Simulation summary

We ran PBEsol ΔSCF on r2SCAN+rVV10 geometries on an Ir atom (bonded to 6 O) of intact adsorbed Ir(acac)3 on Ir(111) (clean surface) (coverage 0.63 per nm²) (remark: its lab check passed, but had no case like this; less sure for a transition metal in a compound) and found that its Ir 4f7/2 binding energy (referenced to the Fermi level, calibrated to one measured line) is 61.59 eV and its Ir 4f7/2 BE shift from the substrate signal is 0.78 eV.